Calculated properties

formula; space group; method; remark; result
AgBiZnF6; P-31c; r²SCAN; has imaginary modes; "electronic permittivity 2.78; refractive index 1.67; birefringence 0.102; reflectance below the gap 0.063; electronic polarisability 12.2 Å³ per formula unit; highest polar longitudinal frequency 425 cm-1"
GeV2O4F2; Pnma; HSE; -; "electronic permittivity 3.50; refractive index 1.87; birefringence 0.037; reflectance below the gap 0.092; electronic polarisability 11.2 Å³ per formula unit"